Simulation summary

Within GGA-PBEsol, ZnWO3 (R-3c) (+1.5% uniaxial strain along [11-20]) is found to have an average transverse strain of -0.663 %.
Within r²SCAN, rhombohedral CsGa₇ (R3̄m, rhombohedral) (-1% uniaxial strain along [0001]) is found to have an average transverse strain of 0.120 %.
trigonal CaMg₂Sb₂ (P3̄m1, trigonal) (+1% uniaxial strain along [11-20]) was studied in GGA-PBE, where its average transverse strain equals -0.255 %.
Within LDA, rhombohedral AlInO₃ (R3c, rhombohedral) (-3% uniaxial strain along [11-20]) is found to have an average transverse strain of 0.989 %.
Within GGA-PBE, rhombohedral Ga₂LuAlO₆ (R3, rhombohedral) (-2% uniaxial strain along [0001]) is found to have an average transverse strain of 0.400 %.
tetragonal Sr₃Ru₂O₇ (I4/mmm, tetragonal) (-2.4% uniaxial strain along [001]) was studied in GGA-PBEsol, where its average transverse strain equals 0.792 %.
Within GGA-PBEsol, CaCu5-type LaCo₅ (-1.5% uniaxial strain along [1-100]) is found to have an average transverse strain of 0.587 %.
Within PBE+D3(BJ), trigonal TiS₂ (P3̄m1, trigonal) (-1.2% uniaxial strain along [1-100]) is found to have an average transverse strain of 0.223 %.
trigonal B₂NP (P3m1, trigonal) (+2% uniaxial strain along [0001]) was studied in GGA-PBEsol, where its average transverse strain equals -0.229 %.
Within GGA-PBEsol, trigonal ordered Ga₀.₅Al₀.₅P (P3m1, trigonal) (-1% uniaxial strain along [11-20]) is found to have an average transverse strain of 0.238 %.
Within GGA-PBEsol, PbSb2O6-type CaSb₂O₆ (P3̄1m, trigonal) (+2.25% uniaxial strain along [1-100]) is found to have an average transverse strain of -0.788 %.
tetragonal TaAl (P4/mmm, tetragonal) (-1% uniaxial strain along [001]) was studied in GGA-PBEsol, where its average transverse strain equals 0.291 %.